DFT results

At the HSE06 level, the (100) surface of hafnium cobalt boride HfCo2B2 (space group I4/mmm, #139) (6.8 Å thick layer) (remark: doubtful: it includes the strain energy of another functional's geometry) shows a surface energy of 3.5 J/m2.
According to r²SCAN+SOC, the (001) surface of In4SnTe5 (space group I4/mmm) (15.5 Å film) (remark: doubtful: it includes the strain energy of another functional's geometry) has a surface energy of 0.2 J/m2.
According to r2SCAN, the (110) surface of Ti5RuFe4 (space group P4/mmm) (6.3 Å film) (remark: doubtful) has a surface energy of 2.5 J/m2.
At the PBEsol level, the (001) surface of Au-Ag-In compound Au5Ag2In3 (space group C2/c, #15) (5.2 Å thick layer) shows a surface energy of 0.8 J/m2.
At the MS2 level, the (11-20) surface of lead tin telluride PbSnTe2 (space group R3m, #160) (4.4 Å thick layer) (remark: doubtful: it includes the strain energy of another functional's geometry) shows a surface energy of 0.3 J/m2.
According to PBEsol, the (010) surface of GaAgSTe (space group Cc, #9) (12.7 Å thick layer) has a surface energy of 0.3 J/m2.
At the BEEF-vdW level, the (110) surface of iron nickel phosphide FeNi3P2 (space group C2/c, #15) (13.5 Å thick layer) (remark: doubtful: it includes the strain energy of another functional's geometry) shows a surface energy of 1.5 J/m2.
According to rev-vdW-DF2, the (100) surface of CuZn2Al (space group I4/mmm) (5.6 Å film) (remark: doubtful: it includes the strain energy of another functional's geometry) has a surface energy of 1.2 J/m2.
According to r²SCAN+rVV10, the (10-10) surface of C14 HfFe2 (space group P63/mmc) (4.2 Å film) (remark: doubtful: it includes the strain energy of another functional's geometry) has a surface energy of 2.8 J/m2.
At the r2SCAN level, the (10-10) surface of PdNiCu2 (space group R-3m) (5.2 Å film) (remark: doubtful) shows a surface energy of 1.8 J/m2.
At the PBEsol level, the (001) surface of Pd5Ag2 (space group C2/c) (10.7 Å film) shows a surface energy of 1.8 J/m2.
At the PET-OMAD-S (machine-learned potential) level, the (110) surface of W-Pd-Cu compound WPd5Cu4 (space group P4/mmm, #123) (7.9 Å thick layer) shows a surface energy of 1.9 J/m2.
At the r2SCAN level, the (10-10) surface of CaPtAl (space group P-62m) (11.8 Å film) shows a surface energy of 1.1 J/m2.
According to PET-MAD-S 1.6 (machine-learned potential), the (010) surface of Ti2Te3 (space group C2/m) (7.5 Å film) has a surface energy of 0.7 J/m2.
According to PBEsol, the (110) surface of Mg-Zn-Sn compound Mg3Zn2Sn (space group P4/mmm, #123) (9.4 Å thick layer) has a surface energy of 0.7 J/m2.
According to r2SCAN, the (100) surface of Y-Cu-Zn compound YCu2Zn (space group Pnma, #62) (6.8 Å thick layer) has a surface energy of 1.5 J/m2.